Calculated properties

Task: estimate the r²SCAN result for monoclinic AlNbO4.
Answer: bulk modulus 193 GPa

Q: What does r²SCAN give for Nb5S4 [I4/m, no. 87]?
A: The bulk modulus is 143 GPa.

Q: What does r²SCAN+rVV10 give for In2AlPS3 [Cm, no. 8]?
A: The bulk modulus is 40 GPa.

Q: What does r²SCAN give for Ag2CdSnTe3S [P1]?
A: The bulk modulus is 43 GPa.

Q: What does r²SCAN give for Hg2Ru2O7 [Fd-3m, no. 227]?
A: The bulk modulus is 182 GPa.

Task: estimate the r²SCAN+rVV10 result for Sr3Si2As4 [C2/c].
Answer: bulk modulus 48 GPa

Q: What does r²SCAN give for Co7Zn [P-6m2, no. 187]?
A: The bulk modulus is 209 GPa.

Task: estimate the r²SCAN result for La4Ni3Ge [Pmm2, no. 25].
Answer: bulk modulus 59 GPa

Q: What does r²SCAN give for Ga2Al4O9 [C2/m, no. 12]?
A: The bulk modulus is 197 GPa.

Task: estimate the r²SCAN result for MnTi2S6 [C2/m].
Answer: bulk modulus 27 GPa

Task: estimate the r²SCAN result for Na2Mg3F8 [R-3m, no. 166].
Answer: bulk modulus 56 GPa

Task: estimate the r²SCAN+U result for Mg2V4O9 [C2/c, no. 15].
Answer: bulk modulus 183 GPa